Computed values

- SiHCl2 adsorbed on Si-terminated IrSi(011) (axes b < a < c) with 8.9 Cl per nm² adsorbed beforehand, supercell area of 1.57 nm²: rev-vdW-DF2 (remark: the layer rearranges into a higher form than its reference, and a lower one may exist; an adsorbed state may be short-lived) shortest Si–Ir bond length between adsorbate and surface 2.31 Å, shortest H–Ir bond length between adsorbate and surface 1.81 Å, shortest Cl–Si bond length between adsorbate and surface 2.23 Å, longest Cl-Si bond length in the adsorbate 2.38 Å, adsorbate Si–H bond length 1.64 Å
- SiH3 adsorbed on Ir(111) precovered with 7.8 Cl per nm², 1.03 nm² cell: rev-vdW-DF2 (remark: a bond is so stretched that an adsorbate may be little more than its pieces; the layer rearranges into a higher form than its reference, and a lower one may exist; an adsorbed state may be short-lived; the search may have missed a lower arrangement of the layer) shortest Si–Ir bond length between adsorbate and surface 2.30 Å, shortest H–Ir bond length between adsorbate and surface 1.63 Å, longest Si-H bond length in the adsorbate 1.86 Å